Simulation summary

Crystal & Symmetry & System & Functional & Remark & Result & experimental value \\
\hline
Rb2KTlI4 & No. 10 & - & HSE06 & - & calculated widest gap near the Fermi level 4.285 eV; calculated gap between filled and empty levels 4.285 eV & - \\
AgGaSnS4 & No. 82 & Bi replacing Sn, 1/5 substitution & r²SCAN+rVV10 & - & calculated widest gap near the Fermi level 1.105 eV; calculated gap between filled and empty levels 0.292 eV & - \\
lithium niobate-type MgTiO3 & - & Pb replacing Ti, 1/8 substitution & PBE0 & - & calculated widest gap near the Fermi level 5.066 eV; calculated gap between filled and empty levels 5.066 eV & undoped MgTiO3 (R-3): band gap 3.7 eV (298 K) \\
CdHg3S4 & Pmn21 & Zn substituting for Cd, 1 in 4 & HSE06 & - & calculated widest gap near the Fermi level 0.914 eV; calculated gap between filled and empty levels 0.914 eV & - \\
cubic AlAs & - & Ni replacing Al, 1/16 substitution & PBEsol & doubtful: the moment doesn't fit the electron count, so bands are partly filled on this k-mesh & calculated widest gap near the Fermi level 0.710 eV; calculated gap between filled and empty levels 0.000 eV & undoped AlAs (F-43m): band gap 2.16 eV (approximate) \\
4H-Ge & - & - & HSE06 & - & calculated widest gap near the Fermi level 0.650 eV; calculated gap between filled and empty levels 0.650 eV & - \\
CsInBr3 & R-3 & Ge substituting for In (site 1 of 2), 1 in 6 & HISS & doubtful & calculated widest gap near the Fermi level 0.757 eV; net spin moment of the cell 1 μB & - \\
delafossite CuInO2 & No. 166 & S replacing O, 12.5% S-doped & DD-r²SCANH & - & calculated widest gap near the Fermi level 2.279 eV; calculated gap between filled and empty levels 2.279 eV & - \\